Computed values

According to r²SCAN, trizinc diantimonide (Zn3Sb2) [P-42_1m] has an avg. Bader charge (Zn) of 0.34 e and an avg. Bader charge (Sb) of -0.51 e.